r2SCAN+rVV10 gives SiMeCl3 adsorbed on hydroxylated α-Al2O3(0001), with 15.3 bridging OH per nm² (not dissociated, surface concentration 0.73E14 cm-2) a deformation energy of the surface of 0.03 eV, a deformation energy of the adsorbate of 0.01 eV, an interaction energy of the deformed adsorbate and surface of -0.57 eV and a nonlocal dispersion term of the adsorption energy of -0.30 eV.
rev-vdW-DF2//r2SCAN+rVV10 predicts that the etch step *Mg + *OH + HCl(g) → *Mg-Cl + H2O(g) (HCl turning OH into H2O) on hydroxylated MgO(111), with 13.1 bridging OH per nm² (computational cell spanning 0.91 nm² in the surface plane) (remark: not checked against measurements; a barrierless path may exist; a higher saddle may lie on the way; the saddle covers only a later part of the step; the saddle covers only part of the step; the saddle may be that of another motion) has a reverse barrier (from the adsorbed products) of 0.53 eV.
r²SCAN predicts that an O atom (bonded to 3 In and 1 Zn; 3.58 Å from the defect) at interstitial H (charge +1; as a hydroxyl; nearest metals Zn at 2.3 Å, Zn at 2.3 Å, Zn at 2.7 Å, Zn at 2.7 Å and Ga at 2.8 Å) in a-In–Ga–Zn–O with cation ratio In:Ga:Zn = 2:1:3 (remark: not checked against measurements; a learned potential made the glass; without the cell's charged background, about 0.2 eV higher per unit of positive charge; with the core hole its sign may differ) has an initial-state O 1s binding-energy shift (relative to its element's mean in the defect-free film) of 0.57 eV and an initial-state O 1s binding-energy shift (relative to the same atom without the defect) of 0.68 eV.
LAK gives La₃Pd₄Si₄ (Immm) (r2SCAN-relaxed structure, a < b < c) a ballistic conductance per area (across the (001) plane) of 0.269 ×10¹⁵ S/m², a ballistic conductance per area (across the (100) plane) of 0.479 ×10¹⁵ S/m², a ballistic conductance per area (across the (010) plane) of 0.453 ×10¹⁵ S/m², a ballistic conductance per area (across the (110) plane) of 0.464 ×10¹⁵ S/m², a ballistic conductance per area (across the (101) plane) of 0.477 ×10¹⁵ S/m² and a ballistic conductance per area (across the (011) plane) of 0.451 ×10¹⁵ S/m².
LAK on r2SCAN geometries gives an H atom (neighbours In at 2.23 Å (which has 5 O); nearest O at 1.76 and 2.51 Å; H at 2.27 Å) at an O vacancy holding two H (charge +1; as two H on metals; the missing O was bonded to 2 In, 1 Ga and 1 Zn; nearest metals Ga at 1.7 Å, Zn at 2.0 Å, In at 2.6 Å, In at 2.9 Å and Ga at 3.1 Å) in low-density a-InGaZnO₄ (ρ = 5.53 g/cm³) (remark: a learned potential made the glass; the structure isn't a minimum in HSE06; this form is never the stable one in HSE06) a net s spin on the atom (in its PAW sphere) of 0.235 electrons.
r2SCAN+rVV10 gives silver adatom on freestanding polycrystalline-type graphene with a 21.8° tilt grain boundary of pentagon-heptagon (5-7) dislocations (adatom at its adsorption site, supercell with 96 sheet atoms) a work function (on the atom's side) of 4.26 eV.
r²SCAN predicts that interstitial H at the Σ11 (113)[1-10] symmetric tilt grain boundary in L12 Al3Sc (one impurity atom per 1.11 nm²) (remark: not checked against measurements) has a Rice-Wang change in the work of separation per solute atom (negative if embrittling) (solute left where the cleavage finds it) of -0.25 eV, a change in the work of separation per area (solute left where the cleavage finds it) of -0.04 J/m² and a free-surface segregation energy from an interstitial site in bulk Al3Sc (negative if bound) (solute left where the cleavage finds it) of -1.06 eV.
r2SCAN+rVV10 gives a 5-atom Rh nanocluster on the CH₃-capped Si(111) surface, one CH₃ per top Si atom (most stable configuration found, no reaction with the surface) (remark: this method missed its lab check; may include a change of the surface itself; rests on an intact structure that is metastable against reacting with the surface) an energy to split into adsorbed clusters of 3 and 2 atoms of 3.75 eV.